With LAK on r2SCAN geometries, we obtain for a Ga atom (bonded to 4 O; 3.28 Å from the defect) at interstitial H (charge +1; as a hydroxyl; nearest metals Ga at 2.2 Å, Ga at 2.5 Å, In at 2.6 Å, Ga at 2.8 Å and Ga at 3.0 Å) in amorphous In-Ga oxide (In:Ga = 1:5) (remark: such values missed their lab check; a learned potential made the glass) a ⁷¹Ga QCC (C_Q) of -19.3 MHz.